First-principles data

1. rhombohedral YTlO2 (R-3m, rhombohedral): DFT-r2SCAN shear elastic modulus 42 GPa, Young modulus 109 GPa
2. tetragonal Ca2OTe (P4/nmm, tetragonal): DFT-r2SCAN ΔHf -2.5 eV atom⁻¹
3. KNaLiBiO4 (P2/c): r²SCAN+rVV10 magnetic moment per atom 0.0 Bohr magnetons per atom
4. cubic Ir7Mg4Ge6 (Im-3m, cubic): DFT-r2SCAN incompressibility 178 GPa
5. L10 IrNb(101) slab, sites: 2: the study of adsorption in the RPA (on RPBE's orbitals and structures) RPA energy of CO bound to a single surface atom minus that at its lowest-energy other site -0.05 eV
6. monoclinic Mo2WTe6 (Cm, monoclinic): DFT-HSE06 theoretical Eg (direct) 1.32 eV, theoretical SOC-corrected band gap 1.13 eV
7. orthorhombic ScAgCl4(110) slab (Cmmm, orthorhombic): DFT-r2SCAN surface energy γ 0.1 J m⁻²
8. CaLaGaO4 (Pnma): DFT-r2SCAN theoretical band gap Eg 4.1 eV
9. Li6Ca2Rh6As7 (P-6): r²SCAN+rVV10 magnetic moment per atom 0.0 Bohr magnetons per atom
10. orthorhombic BiLu2Ba3Li3O9 (C222_1, orthorhombic): G0W0@r²SCAN theoretical Eg^QP (G₀W₀) 4.13 eV
11. Ba3Y2Zr2Si16N28 (P3m1): DFT-r2SCAN volumetric mass density 4.43 g/cc, energy above the lowest-energy combination of other phases 42 meV/atom, atomization energy per atom 6.01 eV atom⁻¹
12. tetragonal GaInMgTe4 (I-4, tetragonal): DFT-HSE06 theoretical band gap Eg 2.1 eV
13. orthorhombic SnLa3CsTe3 (Pmmn, orthorhombic): DFT-HSE06 theoretical band gap Eg 0.1 eV
14. tetragonal ZnMgTh2As2N2 (P-4m2, tetragonal): DFT-HSE06 theoretical band gap Eg 1.6 eV
15. SrHgSn2P2 (P-3m1): r²SCAN+rVV10 mean atomic volume 26 Å^3/atom
16. Rb3TlCu2Nb2O2Te6 (P21), Sb on Te's site: derived from HSE06, and from the study of a defect (r²SCAN, against HSE06's band edges, with one trapped carrier's self-interaction removed) energy distance of the dopant acceptor level from the valence or conduction band edge, whichever is closer 0.97 eV
17. monoclinic ZnNi12O16H10F4 (C2/m, monoclinic), face: (3 1 2): a learned potential, on slabs that it relaxed and DFT didn't average surface energy of the equilibrium crystal shape from slabs relaxed with a machine-learned potential rather than DFT 0.58 J m⁻², area fraction of the dominant facet family in the Wulff shape (MLIP-relaxed slabs, no DFT relaxation) 27 %, flatness of the Wulff construction from slabs optimized with a machine-learned interatomic potential and not with DFT 1.06, equilibrium crystal shape (ECS) elongation from MLFF-relaxed slabs without DFT relaxation 2.05, ECS sphericity from MLFF-relaxed slabs without DFT relaxation 0.84, A({312})/A_total in the Wulff construction (slabs relaxed by MLIP only, not DFT) 22 %
18. orthorhombic Al2FeWSi2 (F222, orthorhombic): DFT-r2SCAN mean atomic volume 13 Å^3/atom
19. orthorhombic CsAsSeS5 (Pnma, orthorhombic): r²SCAN+rVV10 incompressibility 14 GPa
20. monoclinic Sn2Al2CuAs5 (C2, monoclinic): DFT-r2SCAN magnetic moment per atom 0.0 Bohr magnetons per atom
21. orthorhombic RuCo2SmB2(131) slab (Cmmm, orthorhombic): DFT-r2SCAN surface energy γ 2.2 J m⁻²
22. cubic AuBaSb(100) slab (F-43m, cubic): DFT-r2SCAN (remark: perhaps lowered by a distortion) surface energy γ 0.3 J m⁻²
23. cubic ordered Li3Sb0.25As0.75 (Pm-3m, cubic): DFT-HSE06 volumetric mass density 2.99 g/cc
24. orthorhombic Zn13K2Te14 (Cmm2, orthorhombic): DFT-HSE06 theoretical band gap Eg 0.0 eV